First-principles data

[r2SCAN] low-density amorphous InGaZnO4 (5.53 g/cm³), O atom (bonded to 3 In and 1 Zn; 3.10 Å from the defect) at an O vacancy holding two H (charge +2; as one H on metal and a hydroxyl; the missing O was bonded to 2 In, 1 Ga and 1 Zn; nearest metals Ga at 1.7 Å, Zn at 2.0 Å, In at 2.6 Å, In at 2.9 Å and Ga at 3.1 Å) (remark: such values missed their lab check; a learned potential made the glass): electric quadrupole coupling constant C_Q of the O-17 nucleus = -2.07 MHz, electric field gradient asymmetry parameter = 0.72